Formula & Symmetry & Case & Method & Remark & ¹⁷⁷Hf Fermi contact hyperfine interaction [MHz] & ¹⁷⁷Hf anisotropic hyperfine parameter b (A∥ = a + 2b) [MHz] \\
\hline
monoclinic HfO2 & P21/c & S on O's site next to interstitial F, charge 0, spin 1/2, on the O site with 3 Hf at a mean 2.08 Å, about C1 symmetry, nucleus: Hf with 7 O at 2.04 to 2.24 Å, 4.08 Å from the atom with the most spin & r2SCAN on HSE06 geometries & this charge is never the stable one; the isotropic part lacks core polarization & 12.1 & 2.08 \\
HfZrO4 & Pc & Al on Hf's site next to Al on Hf's site, polar orthorhombic phase, Hf and Zr in alternate (001) planes, charge -1, spin 1/2, about C1 symmetry, nucleus: Hf with 7 O at 2.05 to 2.31 Å, 3.61 Å from the atom with the most spin & DFT-HSE06 & this charge is never the stable one; the isotropic part lacks core polarization & -6.96 & 0.49 \\